First-principles data

At the r2SCAN level, YTiIr2Ga [I-4m2, tetragonal] shows a spectral position of the reflectivity minimum of 650 nm and a reflectance R(λ_dip) of 45 %.
According to r2SCAN, Ca2CuAu [P21/m] has a spectral position of the reflectivity minimum of 570 nm and a reflectance R(λ_dip) of 55 %.
According to r2SCAN, CaMnN3 [Cmcm] has a spectral position of the reflectivity minimum of 700 nm and a reflectance R(λ_dip) of 42 %.
According to r2SCAN, hafnium [Fm-3m, cubic] has a spectral position of the reflectivity minimum of 420 nm and a reflectance R(λ_dip) of 42 %.
At the r2SCAN level, Sc3PtC [Pm-3m, cubic] shows a spectral position of the reflectivity minimum of 460 nm and a reflectance R(λ_dip) of 41 %.
At the r2SCAN level, ScHfPtZn [F-43m, cubic] shows a spectral position of the reflectivity minimum of 520 nm and a reflectance R(λ_dip) of 28 %.
According to r2SCAN, La3Pd3Cu2 [Cmcm, orthorhombic] has a spectral position of the reflectivity minimum of 530 nm and a reflectance R(λ_dip) of 45 %.
At the r2SCAN level, ScCu2In [P6_3/mmc, hexagonal] shows a spectral position of the reflectivity minimum of 430 nm and a reflectance R(λ_dip) of 48 %.
According to r2SCAN, Ni2FeS4 [Fd-3m, cubic] has a spectral position of the reflectivity minimum of 400 nm and a reflectance R(λ_dip) of 36 %.
At the r2SCAN level, V2Ru3Zn [P4/mmm, tetragonal] shows a spectral position of the reflectivity minimum of 400 nm and a reflectance R(λ_dip) of 62 %.
According to r2SCAN, La2PdAgZn4 [Amm2, orthorhombic] has a spectral position of the reflectivity minimum of 630 nm and a reflectance R(λ_dip) of 56 %.
According to r2SCAN, La3Mg4Si4 [Immm, orthorhombic] has a spectral position of the reflectivity minimum of 620 nm and a reflectance R(λ_dip) of 42 %.